Simulation summary

Calculations on S4 Se2 Sn3 (space group No. 12) with SevenNet-l3i5+D3(BJ) (machine-learned potential) yield a formation energy of -0.48 eV/atom.

With rev-vdW-DF2, we obtain for a 2D form of S6 Sn2 Ti1 (space group No. 148) (1L) a formation energy of -0.68 eV/atom.

With r2SCAN+D3(BJ)-ATM, we obtain for BaGa2Ge2 (space group I4/mmm) a formation energy of -0.40 eV/atom.

With optPBE-vdW, we obtain for O1 Sn1 Ti3 (space group No. 63) (remark: doubtful: it includes the strain energy of another functional's geometry) a formation energy of -1.28 eV/atom.

With r2SCAN+rVV10, we obtain for Ta2WMoP4 (space group P-6m2) a formation energy of -0.78 eV/atom.

With r²SCAN, we obtain for Y6SiTe3S2 (space group C2/m) a formation energy of -1.77 eV/atom.

Calculations on Mo1 O4 Ta1 (space group No. 65) with r²SCAN yield a formation energy of -2.39 eV/atom.

With mBEEF, we obtain for As4 Fe4 Se1 Te3 (space group No. 1) (remark: doubtful: it includes the strain energy of another functional's geometry) a formation energy of -0.26 eV/atom.

Calculations on Te3 V2 (space group No. 12) with r2SCAN+D3(BJ)+SOC (remark: doubtful: it includes the strain energy of another functional's geometry) yield a formation energy of -0.35 eV/atom.

With r2SCAN+D3(BJ)-ATM, we obtain for Sr3SiO5 (tristrontium silicate) (space group No. 130) a formation energy of -3.27 eV/atom.

With PET-OMat-S (machine-learned potential), we obtain for Ru5 Ta2 V1 (space group No. 55) a formation energy of -0.31 eV/atom.

With PET-MAD-S 1.6 (machine-learned potential), we obtain for Bi2 Rh1 Y1 (space group No. 129) a formation energy of -0.62 eV/atom.

Calculations on Pt2Pd4In (space group C2/m) with PBEsol yield a formation energy of -0.28 eV/atom.

With LDA, we obtain for Al1 Ir1 Ta1 (space group No. 189) (remark: doubtful: it includes the strain energy of another functional's geometry) a formation energy of -0.66 eV/atom.

With r2SCAN+rVV10, we obtain for hexagonal InGaO3 (space group P63/mmc) a formation energy of -2.03 eV/atom.

With PBEsol, we obtain for Ga1 S4 Se1 Ta4 Te3 (space group No. 160) a formation energy of -0.77 eV/atom.